[transition-state theory on r²SCAN+rVV10 (no better than guessing on published processes)] clean (110) surface of molybdenum in comparison with amorphous Ta2O5 bearing 4.7 OH per square nanometer, initial uptake of bis(cyclopentadienyl)dihydridomolybdenum with no inhibitor, 10 Pa precursor partial pressure (remark: this method missed its lab check on sticking probabilities; first steps on ideal surfaces, not a film's selectivity; one patch of a glass that a learned potential made; the limits are for a further step that takes 1 s or no time; the slab has a lower form; this approach missed its lab check on selectivity; uptake on Mo(110) may be too high; uptake on Ta2O5 may be too low): lower limit of the common logarithm of the Mo(110)-to-Ta2O5 uptake-rate ratio at 150 °C = 0.0, maximum log10 ratio of uptake rates, Mo(110) over Ta2O5, at 150 °C (upper bound) = 6.5